Computed values

* Zn4SeS3 in #215, nitrogen-on-selenium substitution (N_{Se}), an ordered alloy: DD-RSH-CAM (remark: not converged with the cell's size; a lower state may be missing; a charge may not be stable; this method missed its lab check on levels) free-to-bound emission linewidth at 300 K (electron capture in charge state 0) 0.47 eV
* Al7BN8 in #8, calcium-on-boron substitution (Ca_{B}), an ordered alloy: DFT-HSE06 (remark: not checked against measurements) free-to-bound emission linewidth at 300 K (electron capture in charge state 0) 0.63 eV
* zinc-blende ZnS in #216, germanium-on-zinc substitution (Ge_{Zn}): DFT-HSE06 (remark: a charge may not be stable) emission FWHM at 300 K for hole capture in charge state 0 0.43 eV
* rhombohedral LaAlO3 in R-3c, Ti on La's site: DD-RSH-CAM (remark: this method missed its lab check on levels) free-to-bound emission linewidth at 300 K (electron capture in charge state +1) 0.83 eV
* ceria (ceric oxide), Cu dopant on a Ce site: DFT-HSE06 (remark: a lower state may be missing; this method missed its lab check on levels) free-to-bound emission linewidth at 300 K (electron capture in charge state -1) 0.70 eV
* Zn2SnO4 in P4122, B on Sn's site: DD-RSH-CAM (remark: this method missed its lab check on levels) free-to-bound emission linewidth at 300 K (electron capture in charge state 0) 0.71 eV
* MgZn7Se8 in F-43m, Ba on Zn's site, an ordered alloy, on the 4b site with 4 Se neighbours at a mean 2.47 Å: DD-RSH-CAM free-to-bound emission linewidth at 300 K (electron capture in charge state +1) 0.33 eV
* Al2MgO4 spinel, scandium-on-magnesium substitution (Sc_{Mg}): DFT-HSE06 (remark: this method missed its lab check on levels) emission FWHM at 300 K for hole capture in charge state 0 0.81 eV
* Al3InP4 in #215, sodium-on-indium substitution (Na_{In}), an ordered alloy: DFT-HSE06 free-to-bound emission linewidth at 300 K (electron capture in charge state -1) 0.32 eV
* ZnMgSe2 in #115, rhenium-on-zinc substitution (Re_{Zn}), an ordered alloy: DD-RSH-CAM emission FWHM at 300 K for hole capture in charge state 0 0.38 eV
* InAlP2 in P-4m2, Ir on In's site: DFT-HSE06 emission FWHM at 300 K for hole capture in charge state -1 0.25 eV
* rhombohedral TiBaO3, nickel interstitial (Ni_{i}): DD-RSH-CAM (remark: a lower state may be missing; this method missed its lab check on levels) emission FWHM at 300 K for hole capture in charge state +1 0.83 eV